Calculated properties

When the reaction N2O* → NO* + N* on Rh(111) precovered with 3.0 CH2CHCH2 per nm² (1.01 nm² cell) is calculated with rev-vdW-DF2, the N-N distance in the transition state (breaking bond) is 1.68 Å, the magnitude of the transition state's imaginary frequency (rigid slab) is 313 cm-1, the net Bader charge on the adsorbate in the transition state is -1.04 e and the zero-point correction to the forward barrier is -0.04 eV. When O-site C with added H close to the a-SiO2/a-InGaZnO4 interface (a-InGaZnO4 side of interface 1, d = 4.0 Å) is calculated with TASK (remark: one site in one model; shallow levels aren't counted; the passivant doesn't stay bonded at the defect; includes a wider rearrangement of the stack; its depth differs with its charge), the stable charge with the Fermi level at the VBM of amorphous InGaZnO4 is 7 e and the stable charge with the Fermi level at the CBM of amorphous InGaZnO4 is 5 e. We ran r2SCAN on r2SCAN+rVV10 geometries on an F atom (in F5Mo; bonded to Mo; one of 3 alike) of reacted MoF6 (split into F5MoO (with O from the slab, on In) and F (on In)) on fluorinated bixbyite In2O3(111), with 3.4 bridging F per nm² (coverage 0.56 per nm²) (remark: other products may be lower) and found that its Bader charge of F (ground state) is -0.55 e and its range of the initial-state F 1s shifts over the like atoms (highest less lowest) is 0.27 eV. We ran hybrid DFT (HSE06) on a Si dangling bond back-bonded to three O atoms near the SiO2/Si(001) interface (3.1 Å into the amorphous SiO2 from interface 1, total charge 0, reaction: Si-H → bare Si + H on a nearby anion) (remark: one path at one site in one model; this method missed its lab check) and found that its forward barrier is 3.58 eV, its reverse barrier is 1.12 eV and its reaction energy (final less initial state) is 2.46 eV. When gaseous Mg(NH2)(NEt2) (name: amido(diethylamido)magnesium) is calculated with binary-encounter-Bethe (BEB) theory on G0W0 levels//ωB97X-D3(BJ) (remark: not checked against measurements), the total electron-impact ionization cross section at 50 eV is 19.8 Å², the total electron-impact ionization cross section at 70 eV is 20.7 Å², the total electron-impact ionization cross section at 100 eV is 19.9 Å², the total electron-impact ionization cross section at 200 eV is 15.5 Å², the total electron-impact ionization cross section at 500 eV is 8.96 Å² and the total electron-impact ionization cross section at 1000 eV is 5.39 Å². We ran DFT (r2SCAN) on erbium-doped Hf0.5Zr0.5O2 in the polar Pca2_1 phase, Er on 6.25% of cation sites with compensating V_O on 1.56% of O sites (uniform switching through the tetragonal structure, (001) film, ε_biax = -2%, one quasirandom Hf15Zr15Er2O63 cell) (remark: the same calculation in r2SCAN+rVV10 missed its lab check; real films switch at far lower fields) and found that its intrinsic coercive field from the path's steepest slope (forward) is 10.7 MV/cm and its intrinsic coercive field from the path's steepest slope (backward) is 8.0 MV/cm. We ran PBEsol ΔSCF on r2SCAN geometries on an O atom (bonded to 2 Hf at 1.97 to 2.04 Å and 1 La at 2.41 Å; bonded to the added La; 2.7 Å into the monoclinic HfO2(001) from the electrode's outer plane) at La on Ti's site (0.5 Å outside the electrode's outer plane) in a stack of metal-insulator-metal stack (monoclinic HfO2(001), Ti3AlC(001) electrodes) (remark: atoms' shifts narrowly missed their lab check; one small model of the interface; atoms move off their sites; the stack's own moments are left out; the oxide's binding energies are probably too high) and found that its core-level O 1s binding energy (from the Fermi level, calibrated to one measured line) is 530.86 eV. We ran PBEsol on r2SCAN geometries on Li in solid solution in MoN (molybdenum mononitride) in Pnma (element-rich limits at μi = μi(pure element) or where a vacancy formation energy reaches zero, other compounds neglected) (remark: the same calculation in r2SCAN missed its lab check; the perfect host can distort, which makes this less sure; this route is in doubt) and found that its equilibrium activation energy of diffusion by Mo vacancies, from its most stable site (Mo-rich) is 3.94 eV and its equilibrium activation energy of diffusion by Mo vacancies, from its most stable site (N-rich) is 2.87 eV. When an O atom (bonded to 3 Ga; 3.00 Å from the defect) at interstitial H (charge +1; as a hydroxyl; nearest metals Ga at 2.3 Å, Ga at 2.4 Å, Ga at 2.7 Å, Ga at 2.7 Å and Ga at 3.0 Å) in glassy Ga2O3 is calculated with DFT (r2SCAN) (remark: such values missed their lab check; a learned potential made the glass), the quadrupole coupling C_Q of ¹⁷O is 4.44 MHz and the field-gradient asymmetry η is 0.75. We ran HSE06 on r2SCAN geometries on Ge (Fd-3m) with Mg on 3.12% of the Ge sites (1.4×10²¹ cm⁻³) (periodic array of neutral dopants, at the undoped r2SCAN lattice, no spin-orbit coupling, conduction band edge taken at L) (remark: not checked against measurements) and found that its shift of the valence band edge on doping (aligned at the host's cores) is 0.368 eV, its spectral weight kept by the valence band edge is 82 %, its share of the valence band edge on Mg is 2.0 %, its shift of the conduction band edge on doping (aligned at the host's cores) is 0.127 eV, its spectral weight kept by the conduction band edge is 84 % and its share of the conduction band edge on Mg is 0.3 %. When a C atom (in C3H9OSi; bonded to 2 H, O and C) of the adsorbed product of the step O-H* + SiHMe(OEt)2 → O-SiHMe(OEt)* + EtOH on a-SiO2 functionalized with OH at 4.1 groups/nm² (areal coverage of 0.69 per square nanometer) is calculated with r2SCAN on r2SCAN+rVV10 geometries (remark: one small patch, and a learned potential made the glass; the surface is metastable, as it has a lower form; the product may have lower forms), the Bader charge of C (ground state) is 0.46 e, the Bader charge of C (with the core hole, counting its charge) is -0.59 e and the adsorbate's gain of Bader electrons with the core hole (which overstates the charge transfer) is 0.07. We ran DFT (r2SCAN) on an O atom (of a hydroxyl; neighbours Zn at 2.05 Å (which has 4 O), In at 2.14 Å (5 O); H at 0.965 Å; 0.97 Å from the defect) at interstitial H (charge -1; as a hydroxyl; nearest metals Zn at 2.7 Å, In at 2.7 Å, Zn at 2.8 Å, Zn at 3.1 Å and Zn at 3.1 Å) in amorphous indium zinc oxide with an atomic In:Zn ratio of 1:2 (remark: not checked against measurements; a learned potential made the glass; it may ionize in a larger cell; metals trap two of the electrons, and in HSE06 such forms are almost never as stable as charge +1; includes a lasting rearrangement of the glass; without the cell's charged background, about 0.2 eV higher per unit of positive charge; with the core hole its sign may differ) and found that its initial-state O 1s binding-energy shift (relative to its element's mean in the defect-free film) is 0.68 eV and its initial-state O 1s binding-energy shift (relative to the same atom without the defect) is 0.69 eV. We ran RPBE//r2SCAN+rVV10 on the removal of one surface atom as TiF4(g) on anatase TiO2(001) fluorinated with 4.7 terminal F nm⁻², with 2.3 O nm⁻² each exchanged for 2 F (A = 1.28 nm² per surface cell) (remark: not checked against measurements; a rebuilt layer, which a real surface needn't reach; an upper bound) and found that its removal energy (at the easiest site found, with any ligands taken from the surface) is 2.23 eV. We ran r2SCAN on HSE06 geometries on the Y(Zr)-Ge(Zr) complex in m-zirconium oxide (charge 0, spin 1/2, about C1 symmetry, nucleus: O with 1 Ge at 1.87 Å, 1 Zr at 2.19 Å and 1 Y at 2.59 Å, 2.2 Å from the atom with the most spin) (remark: a lower, rearranged state exists) and found that its quadrupole coupling eQVzz/h of ¹⁷O is 7.65 MHz and its net spin on the atom (in its Voronoi cell) is 0.427 electrons. When an O atom (bonded to 3 In at 2.10 to 2.11 Å) in amorphous indium gallium oxide with an atomic In:Ga ratio of 1:2 (pristine structure from quench run 6) is calculated with r2SCAN with semicore states (remark: such values missed their lab check; a learned potential made the glass), the quadrupole coupling C_Q of ¹⁷O is 2.99 MHz. When a Pb(Si) center in beta-trisilicon tetranitride (charge -1, spin 1/2, about Cs symmetry, nucleus: N with 2 Si at 1.66 Å and 1 Pb at 2.13 Å, 2.13 Å from the atom with the most spin) is calculated with hybrid DFT (HSE06) (remark: this charge is never the stable one), the isotropic ¹⁴N hyperfine coupling a is 36.4 MHz, the axial ¹⁴N hyperfine coupling b (A∥ = a + 2b) is 5.10 MHz, the quadrupole coupling eQVzz/h of ¹⁴N is -2.08 MHz, the field-gradient asymmetry η is 0.10, the net spin on the atom (in its Voronoi cell) is 0.096 electrons and the net s spin on the atom (in its PAW sphere) is 0.013 electrons. When a parallel bilayer of GaS with its upper layer shifted 1/6 of the cell's long diagonal from AbbA AbbA stacking (under a vertical pressure of 2 GPa, sites lettered from the bottom, anions in capitals, AbbA BccB is at 1/3) is calculated with r2SCAN+rVV10 (remark: not checked against measurements), the energy (enthalpy) relative to AbbA BccB stacking is 85.82 meV per unit cell, the interlayer spacing between the facing atomic planes is 3.239 Å and the electrostatic potential step (vacuum above minus below) is -3.1 mV. When a Si dangling bond (backed by three C) with added NH2 near the interface of nitrided SiO2 on the polar faces of 4H-SiC (nitrided SiO2/4H-SiC interface 1 (Si face, (0001)), 0.7 Å into the 4H-SiC) is calculated with DFT (r2SCAN) (remark: one site in one model; the site was built around H, so may be tight; a lower structure may be missing; its depth differs with its charge; not checked against measurements), the passivation reaction energy (negative if exothermic) exchanging atoms with N2 molecules and H2 molecules (Fermi level at mid-gap of 4H-SiC) is -3.04 eV and the passivation reaction energy (negative if exothermic) from NH3, releasing 1/2 H2 (Fermi level at mid-gap of 4H-SiC) is -2.05 eV. We ran harmonic transition-state theory on RPBE//rev-vdW-DF2 on SiH3Cl(ads) → SiH2Cl(ads) + H(ads) on acac-precovered (1.9 nm⁻²) Ni/Si-terminated NiSi(111) (1.54 nm² cell, acac: acetylacetonate) (remark: getting through the layer probably has a higher barrier) and found that its log10 of the backward rate constant in s⁻¹ (300 °C, per site at unit coverages) is 4.1 and its log10 of the reaction probability per collision from the gas (300 °C, if the layer doesn't block it) is -7.6. We ran BEEF-vdW on rev-vdW-DF2 geometries on an ordered monolayer of the aminosilane C15H35NSi (O-H* + R-SiMe2(NMe2) → O-SiMe2R* + HNMe2, R = undecyl) on 4H-SiC(0001) with one OH on every top-layer Si atom (coverage 2.44 molecules nm⁻², 1 per surface cell) (remark: this kind of calculation missed its lab check; on the hexagonally stacked one of this polytype's two terraces; such changes were mostly too negative; the uncoated slab has two close forms, which differ in work function) and found that its change in work function on coating (the step in the vacuum level, with no band bending) is -0.21 eV. We ran DFT (r2SCAN) on an excess sulfur atom in a-Ti42Si8N50 (ensemble average over cells, no zero-point contribution) (remark: not checked against measurements; the glass itself settled at a site, which makes this unsure; a most stable site has a host atom moved to another place, and a lower one may have been missed; a cell of the glass isn't fully settled; the settled glass's own saddles weren't calculated, which makes the barrier unsure; a site's energy may be too low, if the glass itself settled; for H in metallic glasses such barriers are mostly above the measured ones; a learned potential made the glass) and found that its activation energy of diffusion is 3.83 eV. We ran DD-r2SCAN on the H(i)-O(As) complex in zinc-blende gallium(III) arsenide (spin state with total moment 0 μB for defect charge +2 and 1 μB for defect charge +1) (remark: one charge is never the lowest (negative U); such values missed their lab check) and found that its relaxation energy (charge +2, from the geometry of charge +1) is 0.54 eV and its relaxation energy (charge +1, from the geometry of charge +2) is 0.56 eV. We ran RPBE//rev-vdW-DF2 on the surface reaction CH3OH(ads) → CH2OH(ads) + H(ads) on Cp-covered Ir(111) (1.9 Cp nm⁻²) (lateral cell area: 1.61 nm²) (remark: the layer has a lower arrangement that the search missed; it binds differently on the clean surface; the clean surface's cell may differ in width) and found that its energy of the transition state less that on the clean surface, both relative to the gas is 0.29 eV. We ran PBEsol ΔSCF on r2SCAN+rVV10 geometries on an S atom (bonded to H and C, and to Hf of the surface; donating an H bond to O) of intact adsorbed BuSH on bare monoclinic HfO2(-111) (coverage 0.76 per nm²) (remark: its lab check passed, but had no case like this) and found that its core-level S 2p3/2 binding energy (from the vacuum level of the adsorbate-free surface, calibrated to one measured line) is 168.41 eV.